Simulation summary

crystal, case, theory, remark, result
"bare θ-TaN(0001), ending in Ta", "surface Ta atom (bonded to 3 N, and to Cl of the adsorbate; level with the adsorbate-free surface's top heavy atom; one of 2 alike) beside reacted SiMe3Cl (split into C2H6Si (on Ta), CH3 (on Ta) and Cl (on Ta)), surface coverage 1.12 nm⁻²", r²SCAN ΔSCF on r²SCAN+rVV10 geometries, "its lab check passed, but had no case like this; the surface is metastable, as it has a lower form; its calibration, in a metal, may not carry over; other products may be lower", "Ta 4f7/2 binding energy (referenced to the Fermi level, calibrated to one measured line) 22.72 eV"
bare (110)-oriented tantalum surface, "surface Ta atom (bonded to H and 10 Ta; level with the adsorbate-free surface's top heavy atom; one of 2 alike) beside reacted C2H4 (split into C2H2 (on Ta) and 2 × H (on Ta)), surface coverage 0.81 nm⁻²", PBEsol ΔSCF on r²SCAN+rVV10 geometries, other products may be lower, "Ta 4f7/2 binding energy (referenced to the Fermi level, calibrated to one measured line) 21.89 eV; binding energy offset of the tantalum 4f7/2 photoemission peak from the substrate's own peak 0.33 eV"